Simulation summary

formula	theory	minimum adsorbate–surface Hf–N distance [angstrom]	shortest adsorbate-surface Hf-Hf bond length [angstrom]	minimum adsorbate–surface Cl–Hf distance [angstrom]	minimum adsorbate–surface N–Hf distance [angstrom]	longest intra-adsorbate Hf-C bond length [angstrom]	longest C–C bond in the adsorbed species [angstrom]
Hf(NH2)CpCl adsorbed on Hf/N-terminated HfN(100)	rev-vdW-DF2	2.24	3.12	2.60	2.22	2.51	1.44